| Crystal | Space group | Case | Functional | Result |
|---|---|---|---|---|
| IrNi5Cu2Al8 | Cmmm | -2.4% uniaxial strain along [100] | GGA-PBEsol | volume per atom 12.2 Å^3/atom |
| Al3InP4 | P-43m | +0.5% biaxial strain in the (001) plane | GGA-PBEsol | reciprocal of the direction-averaged inverse hole effective mass 0.351 mₑ; strain energy per atom 0.366 meV/atom; ⟨σ∥⟩ (tension positive) 0.559 GPa |
| Bi2Se3 | - | sheet | HSE06@PBE | ionization potential (IP) 6.25 eV |
| MoSTe | R3m | at 1 GPa | PET-OMAD-S+D3(BJ) (machine-learned potential) | lowest ω_opt(Γ) (< 0 if imaginary) 168.2 cm⁻¹ |
| In6PAs3Sb2 | P3m1 | biaxially strained by -1.2% in the (0001) plane | GGA-PBEsol | density of states within about 0.4 eV of the Fermi energy 0.468 states/eV per atom |
| Mg2ZnS3 | P-3m1 | - | HSE06 | calculated bandgap energy 2.62 eV |
| GeO2 | C2/c | biaxially strained by -0.8% in the (001) plane | PET-OMat-S (machine-learned potential) | strain energy per atom 0.472 meV/atom; ⟨σ∥⟩ (tension positive) -0.582 GPa |
| AuBiNb2O6 | Pmm2 | - | LAK | calculated bandgap energy 1.12 eV |